Calculated properties

LaAsSb (P4/nmm) | PET-OMat-S (machine-learned potential) | formation energy from the elements: -0.90 eV/atom
Ca2Au3P (R-3m) | PBEsol | formation energy from the elements: -0.59 eV/atom
TiPt2S2Se4 (P3m1) | rev-vdW-DF2 (remark: doubtful: it includes the strain energy of another functional's geometry) | formation energy from the elements: -0.70 eV/atom
Ba4SbTe2Cl (I4/mmm) | PET-MAD-S 1.6+D3(BJ) (machine-learned potential) | formation energy from the elements: -2.07 eV/atom
MgLuNi2P2 (P-3m1) | r2SCAN | formation energy from the elements: -0.96 eV/atom
LiBa2CuO4 (P4/mmm) | MACE-MPA-0 (machine-learned potential) | formation energy from the elements: -1.93 eV/atom
RbAgC2N2 (R-3m) | LAK (remark: doubtful: it includes the strain energy of another functional's geometry) | formation energy from the elements: -0.15 eV/atom
NbPt3Se6Te2 (P3m1) | HSE06+D3(BJ) (remark: doubtful: it includes the strain energy of another functional's geometry) | formation energy from the elements: -0.50 eV/atom
Ag4SnBi (F-43m) | WC | formation energy from the elements: 0.03 eV/atom
NbPt6Ga (P4/mmm) | HSE06 | formation energy from the elements: -0.74 eV/atom
LaMgGa (P63/mmc) | PET-OMat-S (machine-learned potential) | formation energy from the elements: -0.42 eV/atom
Cr3Cu (Cmmm) | AM05 | formation energy from the elements: 0.16 eV/atom
ZrHfO4 (R-3m) | PBEsol | formation energy from the elements: -3.51 eV/atom
Zr6AlGaN2 (Amm2) | SevenNet-0 (machine-learned potential) | formation energy from the elements: -1.01 eV/atom
Sn2SeTe (Cm) | rev-vdW-DF2 | formation energy from the elements: -0.36 eV/atom
Ga4P3As (R3m) | PBEsol | formation energy from the elements: -0.38 eV/atom
PtNi2Te3Se3 (R3) | rev-vdW-DF2 | formation energy from the elements: -0.30 eV/atom
Ge4Si7C (P3m1) | r2SCAN+SOC | formation energy from the elements: 0.22 eV/atom
V2Al (Cmcm) | RPA@r2SCAN (remark: doubtful: it includes the strain energy of another functional's geometry) | formation energy from the elements: -0.17 eV/atom
In4HgS3 (P2/c) | r2SCAN | formation energy from the elements: -0.43 eV/atom
V2Ni (I4/mcm) | LDA (remark: doubtful: it includes the strain energy of another functional's geometry) | formation energy from the elements: -0.05 eV/atom
PtCuGaZn (F-43m) | HSE06 | formation energy from the elements: -0.48 eV/atom
Ni3CuAl6 (P3m1) | rMS-RPBEl (remark: doubtful: it includes the strain energy of another functional's geometry) | formation energy from the elements: -0.54 eV/atom
CGe2Si5 (Pmm2) | PET-OMAD-S (machine-learned potential) | formation energy from the elements: 0.19 eV/atom
C8H9FN2O3 (P-1) | SCAN+rVV10 (remark: doubtful: it includes the strain energy of another functional's geometry) | formation energy from the elements: -0.48 eV/atom
CdAuGa (Pnma) | PBEsol | formation energy from the elements: -0.21 eV/atom
Fe9Se10 (P-1) | r2SCAN | formation energy from the elements: -0.19 eV/atom
NaFeSb2O6 (R3) | PBEsol (remark: not the ground state; doubtful: it relaxed to a cell whose proportions differ from the given one's by over 8%) | formation energy from the elements: -1.42 eV/atom
In3Ga4P6As (Cm) | PET-MAD-S 1.6 (machine-learned potential) | formation energy from the elements: -0.43 eV/atom
Sn2Mo2S3Se5 (P3m1) | rev-vdW-DF2 | formation energy from the elements: -0.37 eV/atom
Ba2MnGa2O6 (R-3m) | LDA (remark: doubtful: it includes the strain energy of another functional's geometry) | formation energy from the elements: -2.20 eV/atom
Ta5BSn3 (P63/mcm) | SevenNet-0 (machine-learned potential) | formation energy from the elements: -0.14 eV/atom